Computed values

Within B2GP-PLYP-D3(BJ)//ωB97X-D3(BJ), the gas-phase ion-pair formation e⁻ + SiMeBr → SiMe⁺ + Br⁻ + e⁻ (remark: not checked against measurements) is found to have a thermochemical threshold energy at 0 K of 7.53 eV.
Within r²SCAN-D4//ωB97X-D3(BJ), the gas-phase dissociative electron attachment e⁻ + AlMe2(NCO) → AlMe(NCO)⁻ + CH3 (remark: not checked against measurements) is found to have a thermochemical threshold energy at 0 K of 1.94 eV.
Within ωB97M-V//ωB97X-D3(BJ), the gas-phase dissociative electron attachment e⁻ + SiOI2 → SiOI + I⁻ (remark: not checked against measurements) is found to have a thermochemical threshold energy at 0 K of -0.31 eV.
the formation of the PbO⁺/O⁻ ion pair in electron collisions with free PbO2 molecules was studied in r²SCAN-D4//ωB97X-D3(BJ) (remark: not checked against measurements), where its thermochemical threshold energy at 0 K equals 9.50 eV.